First-principles data

formula & space group & theory & remark & result \\
\hline
TiHfN & No. 31 & PET-OMat-S (machine-learned potential) & without LO-TO splitting & highest-frequency Γ mode without LO–TO splitting 558 cm^-1 \\
Cu$_{6}$AuPt & No. 225 & PBE & - & density of states within about 0.4 eV of the Fermi energy 0.278 states/eV per atom; G$_{H}$ 57.67 GPa; modulus of elasticity (Hill average) 153.8 GPa; highest Gamma-point phonon wavenumber of the calculated cell 229.8 cm^-1; formation energy referenced to the Pm$\bar{3}$m phases of AuCu$_{3}$ and PtCu$_{3}$ -10.62 meV/atom; ν$_{VRH}$ 0.333 \\